Compound	Space group	Case	Theory	Remark	Result
(110) SrSbS2I surface	P2_1/m	16.8 Å slab	r2SCAN	-	electron affinity (EA) 3.94 eV
CaPtAl4	P2_1/m	In replacing Al (InAl) (4-fold site), substituted fraction x = 1/16	WC	doubtful: it includes the strain energy of another functional's geometry	substitutional energy 0.69 eV
IrO2	P4_2/mnm	Y replacing Ir (YIr), substituted fraction x = 1/8	OFR2	-	average DOS within approximately ±0.4 eV of the Fermi level 0.527 states/eV per atom
CoAgCu2	R3m	-	PBEsol+DMFT	-	maximum long-time d-shell magnetic moment in the paramagnetic phase 1.355 μB; largest instantaneous d-electron local moment 1.780 μB; quasiparticle mass enhancement factor m*/m_b 4.087
AgZnBi	C2/m	neutral Zn antisite on the Bi site (ZnBi), 24-atom supercell, referenced to the pure elements	PBEsol	doubtful: a reported test of magnetic order or of stability may not show what is said of it	formation enthalpy 0.46 eV
LaSeO3F	P2_1/m	-	r2SCAN	-	cell volume per atom 19.5 A^3/atom
V3W3Cr2	-	(010) film, about 8 Å thick ({110} on the underlying tetragonal axes), with Ta for the outermost V	PBEsol	doubtful	average DOS within approximately ±0.2 eV of the Fermi level 0.845 states/eV per atom
Ta3FeCo7Sn	R3m	-	PET-OMat-S (machine-learned potential)	-	elastic Debye temperature θ_D 365.1 K
D024 ZrPt3	P63/mmc	-	HSE06	-	calculated band gap 0.00 eV
TaWS2Se2	R3m	Br replacing Se (BrSe) (next to 3 W), substituted fraction x = 1/8	rVV10	-	substitutional energy 0.63 eV
ordered AtBr0.5Cl2.5	Cm	-	r2SCAN+D3(BJ)	doubtful: it relaxed to a cell whose proportions differ from the given one's by over 8%	cell volume per atom 32.6 A^3/atom
Mg2MnPd3	P-3m1	neutral Pd antisite on the Mn site (PdMn), supercell of 36 atoms	PBEsol	not the ground state	average DOS within approximately ±0.4 eV of the Fermi level 0.432 states/eV per atom; spin polarization near E_F -20.26 %; total spin moment per cell 21.85 μB; largest on-site spin moment 3.938 μB
Ru3Ni2Cu	C2	-	rVV10	-	calculated band gap 0.00 eV
(100) EuCuOSe surface	P4/nmm	7.8 Å slab	HSE06	-	magnetic moment 1.52 Bohr magnetons per atom
(001) BaSn2O3 surface	Imma	5.1 Å slab	HSE12	-	calculated band gap 2.37 eV
InGaSbAlAs4	I-4	-	PBEsol	-	cell volume per atom 26.7 A^3/atom
LaZnSi	I-4m2	neutral interstitial La (La_i), 30-atom supercell, referenced to the pure elements	HSE06	doubtful: it includes the strain energy of another functional's geometry	formation enthalpy 3.29 eV
Al2Se5	C2/m	free-standing 2D crystal, number of layers: 1	r2SCAN	-	E_vac − E_VBM 5.66 eV
ordered ZnSe0.4Te0.6	Imm2	-	Stillinger-Weber (force field)	without LO-TO splitting	highest-frequency Γ mode without LO–TO splitting 318 cm-1
Ga5N2Sb3	Cm	-	AM05	doubtful: it includes the strain energy of another functional's geometry	formation energy 0.00 eV atom⁻¹
(110) Y2NiF8 surface	C2/m	16.5 Å slab	HSE06	-	magnetic moment 0.18 Bohr magnetons per atom
(100) Np2Rh2In surface	P4/mbm	3.7 Å slab	HISS	-	magnetic moment 1.71 Bohr magnetons per atom
TiSn2	Fddd	neutral Ti-site vacancy (VTi), supercell of 36 atoms	r2SCAN	-	mean radial displacement of the defect's first coordination shell (positive outward) -0.046 Å; largest displacement magnitude among host-lattice atoms 0.223 Å
Cs2Pt3Te4	Fmmm	neutral Cs-site vacancy (VCs), supercell of 36 atoms	HSE06	-	calculated largest E_g near the Fermi energy 1.619 eV; calculated HOMO-LUMO energy gap ΔE_HL 0.000 eV
In2Ga2S3Se	-	free-standing 2D crystal	WC	doubtful	electron affinity (EA) 4.44 eV
ordered Ba0.5Ca0.5Te2	P4/nbm	Sr replacing Ca (SrCa), substituted fraction x = 1/8	PBEsol	-	calculated HOMO-LUMO energy gap ΔE_HL 0.096 eV
(100) YIrPtSi2 surface	P4/nmm	6.1 Å slab	r2SCAN	-	work function 4.34 eV
(11-20) Pt4Cu3Al3 surface	P3m1	4.2 Å slab	r2SCAN+SOC	doubtful: it includes the strain energy of another functional's geometry	surface energy σ 1.48 J m⁻²
Cd2Hg4S3Se3	Cm	As replacing Se (AsSe) (site 1 of 3), x_As = 16.7%	r2SCAN	-	lattice parameter a 18.75 Å; cell parameter along the b axis 4.213 Å; c lattice constant 8.544 Å; average distance from the impurity site to the 4 nearest atoms 2.560 Å; relative change in volume per atom -0.477 %
BaIr2	P4_332	neutral Ir-site vacancy (VIr), 24-atom cell, Ir-rich growth conditions	HSE06	doubtful: it includes the strain energy of another functional's geometry	formation enthalpy 3.51 eV
Nb2WSiGe5	C2	-	r2SCAN	-	incompressibility 170 GPa
Zr4GeC2S	P-6m2	-	PET-OMAD-S (machine-learned potential)	-	incompressibility 149 GPa